{"formula": "RhNa2CsCl6", "sg": "R-3, no. 148", "case": "at p = 6 GPa", "xc": "hybrid DFT (HSE06)", "remark": "without LO-TO splitting", "highest optical phonon frequency at Γ [cm-1]": 352}
{"formula": "KCuO", "sg": "I4/mmm", "case": "+3% biaxial strain in the (001) plane", "xc": "SOGGA", "remark": "without LO-TO splitting", "highest optical phonon frequency at Γ [cm-1]": 589}
{"formula": "Ga3AlIn2N6", "sg": "P1, no. 1", "xc": "DFT (PBEsol)", "remark": "without LO-TO splitting", "highest optical phonon frequency at Γ [cm-1]": 685}
{"formula": "Hf2Zr2S3Se5", "sg": "P3m1", "case": "+3% biaxial strain in the (0001) plane, other dimensions held", "xc": "r2SCAN+D3(BJ)", "remark": "without LO-TO splitting", "highest optical phonon frequency at Γ [cm-1]": 304}
{"formula": "NaAg4Cl5", "sg": "I4/mmm", "xc": "DFT (r2SCAN)", "remark": "without LO-TO splitting", "highest optical phonon frequency at Γ [cm-1]": 198}
{"formula": "MgZnCd5Te7", "sg": "Cm", "case": "at 2 GPa", "xc": "DFT (PBEsol)", "remark": "without LO-TO splitting", "highest optical phonon frequency at Γ [cm-1]": 272}
{"formula": "GaMg2AgO4", "sg": "I-42m, no. 121", "xc": "hybrid DFT (HSE06)", "remark": "without LO-TO splitting", "highest optical phonon frequency at Γ [cm-1]": 657}
{"formula": "AlNb2ZrC2", "sg": "P63/mmc, no. 194", "xc": "PET-OMAD-S (machine-learned potential)", "remark": "without LO-TO splitting", "highest optical phonon frequency at Γ [cm-1]": 599}
{"formula": "ScInAlN3", "sg": "P3m1", "case": "at 8 GPa", "xc": "DFT (r2SCAN)", "remark": "without LO-TO splitting", "highest optical phonon frequency at Γ [cm-1]": 711}
{"formula": "Sn4Se3Te", "sg": "R-3m", "case": "on the lattice of Pb4Se3Te", "xc": "DFT (PBEsol)", "remark": "without LO-TO splitting", "highest optical phonon frequency at Γ [cm-1]": 138}
{"formula": "CuRu2Hf3", "sg": "P4/mmm, no. 123", "xc": "DFT (r2SCAN)", "remark": "without LO-TO splitting", "highest optical phonon frequency at Γ [cm-1]": 205}
{"formula": "ScAgGeS4", "sg": "I-4, no. 82", "xc": "DFT (r2SCAN)", "remark": "without LO-TO splitting", "highest optical phonon frequency at Γ [cm-1]": 380}
{"formula": "BeCd3SeTe3", "sg": "Pmm2, no. 25", "case": "fixed Hg3BeSeTe3 cell", "xc": "hybrid DFT (HSE06)", "remark": "without LO-TO splitting", "highest optical phonon frequency at Γ [cm-1]": 446}
{"formula": "CrW5", "sg": "P4/mmm, no. 123", "xc": "HISS", "remark": "without LO-TO splitting", "highest optical phonon frequency at Γ [cm-1]": 350}
{"formula": "B6Ge", "sg": "R-3m, no. 166", "xc": "DFT (r2SCAN)", "remark": "without LO-TO splitting", "highest optical phonon frequency at Γ [cm-1]": 976}
{"formula": "ordered Cd0.75Zn0.25Se0.75Te0.25", "sg": "Pm, no. 6", "case": "-2.4% isotropic strain within the (010) plane", "xc": "PET-MAD-S 1.6 (machine-learned potential)", "remark": "without LO-TO splitting", "highest optical phonon frequency at Γ [cm-1]": 218}